ThHf8Se18 (R-3m) / r2SCAN+rVV10 / net magnetization: 0.00 μ_B/atom
orthorhombic BaGeO3 / r2SCAN meta-GGA / bulk elastic modulus: 56 GPa
BaBiO3 (Pm-3m) / r2SCAN+rVV10 / width of the transparency window above the lowest plasmon: 1.02 eV / hyperbolic window width ΔE: 0.00 eV / metric chroma (C*): 28 / CIE 1976 lightness (L*): 23 / CIELAB a*: 0.00 / b* (yellowness/blueness): -28
PaRuGe (Cmcm) / r2SCAN meta-GGA / bulk elastic modulus: 165 GPa